{"formula": "Na2ZnMn2O6", "sg": "C2/m", "xc": "r²SCAN+U", "ΔEf [eV/atom]": -1.9}
{"formula": "LiBaIrF6", "sg": "P312", "xc": "DFT-r2SCAN", "E_above_hull [meV/atom]": 72, "cohesive energy per atom [eV/atom]": 4.58, "ρ [g cm⁻³]": 5.37, "formation energy with SOC [eV/atom]": -2.814}